HSE06 hybrid DFT predicts that interstitial In near the interface of amorphous Al2O3 on amorphous InGa3Zn2O8 (4.9 Å into the amorphous Al2O3 from interface 2, bonded to 5 O at charge +3, bonded to 2 O at charge +1) (remark: one site in one model; shallow levels aren't counted; includes a wider rearrangement of the stack; the defect moves or rebonds away from this site) has a thermodynamically stable charge state for all Fermi levels in the gap of amorphous InGa3Zn2O8 of 3 e. r2SCAN meta-GGA predicts that gallium substituting for hafnium near the interface of amorphous HfO2 on amorphous InGa3Zn2O8 (0.5 Å into the amorphous HfO2 from interface 1, at a site bonded to 6 O) (remark: one site in one model; shallow levels aren't counted) has a thermodynamically stable charge state for all Fermi levels in the gap of amorphous InGa3Zn2O8 of -1 e.